## NaSbTe2 [C2/c, No. 15]
r2SCAN+rVV10 results
shear modulus μ: 13 GPa
E-modulus: 31 GPa